{"formula": "TiPdNi2Si4", "sg": "Pm", "case": "Al substituting for Si (site 3 of 4), 6.25% Al", "xc": "GGA-PBEsol", "lattice constant a [Å]": 5.666, "lattice constant b [Å]": 2.967, "lattice constant c [Å]": 6.406, "mean distance from the doped site to its 10 nearest neighbours [Å]": 2.716, "change in volume per atom [%]": 0.653}
{"formula": "(11-20) In2NAs surface", "sg": "P3m1, #156", "case": "5.8 Å thick film", "xc": "GGA-PBEsol", "ionization energy [eV]": 5.0}
{"formula": "InAl2Sb3", "sg": "I-4m2, #119", "xc": "r2SCAN meta-GGA", "theoretical band gap [eV]": 1.2}
{"formula": "In5P3Sb2", "sg": "Cm, #8", "xc": "r2SCAN meta-GGA", "theoretical widest gap near the Fermi level [eV]": 0.229, "theoretical gap between filled and empty levels [eV]": 0.229}